DFT results

| Crystal | Symmetry | System | Functional | Remark | Result | experimental value |
|---|---|---|---|---|---|---|
| BaPdO3 | C2/m | (100) surface, 19.5 Å film | DFT-PBEsol | - | surface energy 0.44 J/m² | - |
| Ag₂InGaSe₂Te₂ | C2 | Sb replacing Se, 1-in-8 replacement | DFT-HSE06 | doubtful: it includes the strain energy of another functional's geometry | substitution energy 1.64 eV | - |
| MgCN₂ | I-42d | (110) slab, 15.8 Å thin film | DFT-HSE06 | doubtful: the cells may differ in a second way, such as a distortion that only some of them made, so their differences needn't come from the stated change | electron affinity 1.84 eV | - |
| Y₈Ge₅Te | I-4 | Bi replacing Ge (site 1 of 2), 1-in-10 replacement | DFT-r2SCAN | - | lattice constant a 8.997 Å; lattice constant c 8.849 Å; mean distance from the doped site to its 8 nearest neighbours 3.181 Å; change in volume per atom 1.627 % | - |
| SrLaZn2Si2 | P-3m1 | (11-20) surface, 6.3 Å film | DFT-r2SCAN | - | computed band gap 0.00 eV | - |
| Y₂ZrN₃ | I4/mmm | neutral Zr vacancy, simulation box of 30 atoms | DFT-HSE06 | - | density of states within about 0.4 eV of the Fermi level 0.100 states/eV per atom | - |
| CeNi₂P₂ | I4/mmm | (100) slab, 5.8 Å thin film | DFT-HSE06 | - | computed band gap 0.00 eV | - |
| CuPd₅AuSn | Amm2 | - | DFT-HSE06 | - | volume 15.5 Å³ per atom | - |
| Au2Cu3Al2 | C2/m | (001) surface, 18.9 Å film | DFT-HSE06 | - | density of states within about 0.2 eV of the Fermi level 0.264 states/eV per atom | - |
| B2 CaHg | - | (110) slab, 13.1 Å thin film | DFT-PBEsol | - | computed band gap 0.00 eV | bulk CaHg (B2 (CsCl type), Pm-3m): band gap = 0 eV (a metal, no gap) |
| Au₂AgZn₄ | R-3m | (0001) slab, 13.8 Å thin film | DFT-r2SCAN | - | mean distance to the nearest neighbour 2.592 Å; distance between the film's outermost nuclei 11.97 Å; shortest distance between two atoms 2.550 Å | - |
| LaIrZn | Pnma | - | DFT-PBEsol | - | density of states within about 0.4 eV of the Fermi level 0.509 states/eV per atom | - |
| ScIrCoGa | F-43m | (110) slab, 12.9 Å thin film | DFT-PBEsol | - | work function 4.29 eV | - |
| TaPd₆Cu₅ | Cmmm | (010) slab, 11.8 Å thin film | r2SCAN+SOC | - | work function 4.57 eV | - |
| HfFePtAl | F-43m | Ga replacing Al, 1-in-8 replacement | DFT-r2SCAN | - | substitution energy 0.57 eV | - |
| VW3N4 | Imm2 | - | DFT-r2SCAN | - | energy of formation -0.51 eV per atom | - |
| MnIr₅ | Cmmm | (010) slab, 22.7 Å thin film | DFT-HSE06 | doubtful | work function 5.35 eV | - |
| HfZr₂NbN₄ | P2/m | C replacing N (next to 2 Hf, 1 Nb and 3 Zr), 1-in-16 replacement | DFT-HSE06 | - | density of states within about 0.4 eV of the Fermi level 0.300 states/eV per atom | - |
| Mg₂HgZnTe₄ | P3m1 | (11-20) slab, 6.7 Å thin film | DFT-HSE06 | - | computed smallest direct gap 2.630 eV | - |
| Sr2CuGe2 | C2/m | (010) surface, 8.7 Å film | PET-OMat-S (machine-learned potential) | - | surface energy 0.71 J/m² | - |
| Rb2LiAsO4 | P21 | - | DFT-HSE06 | - | lattice constant a 5.824 Å; lattice constant b 7.899 Å; lattice constant c 6.612 Å | - |
| MgFeCr₄O₈ | Imm2 | - | DFT-HSE06 | - | largest spin moment on one atom 3.406 μB | - |
| IrPd₈ | I4/mmm | - | vdW-DF2 | - | density of states within about 0.2 eV of the Fermi level 2.020 states/eV per atom | - |
| ZrP | R3m | neutral P vacancy (site 2 of 2), in the phosphorus-rich limit, using a cell of 28 atoms | SG4 | doubtful: it includes the strain energy of another functional's geometry | defect formation energy 3.96 eV | - |
| PdAg2 | I4/mmm | - | DFT-PBEsol | - | volume 15.9 Å³ per atom | - |
| PbSnSTe | P1 | Se replacing Te (next to 2 Pb and 4 Sn), 1-in-8 replacement | DFT-HSE06 | doubtful: the cells may differ in a second way, such as a distortion that only some of them made, so their differences needn't come from the stated change | substitution energy -0.17 eV | - |
| Zr4TiZn | P4/mmm | (101) surface, 12.0 Å film | DFT-PBEsol | - | surface energy 1.97 J/m² | - |
| H₂NiSeO₅ | C2/c | neutral H vacancy, simulation box of 36 atoms | PBEsol+SOC | - | net spin moment of the cell 6.995 μB; largest spin moment on one atom 1.565 μB; largest orbital moment on one atom, in size 0.147 μB | - |
| In₃Ga₂AsSb₄ | Cm | (010) slab, 6.7 Å thin film | DFT-r2SCAN | - | computed band gap 0.44 eV | - |
| Nb₃MnS₆ | P6₃22 | Cu replacing Mn, 1-in-4 replacement | r2SCAN+rVV10 | doubtful: it includes the strain energy of another functional's geometry | substitution energy 1.85 eV | - |
| Hf₂Ir | Fd-3m | Nb replacing Hf (6-fold site), 1-in-16 replacement | PET-OMAD-S (machine-learned potential) | - | substitution energy 0.65 eV | - |
| Hf₂Nb₂WC₅ | R3m | Si replacing C (next to 6 Hf), 1-in-20 replacement | DFT-r2SCAN | - | lattice constant a 3.220 Å; lattice constant c 39.45 Å; mean distance from the doped site to its 6 nearest neighbours 2.447 Å; change in volume per atom 2.660 % | - |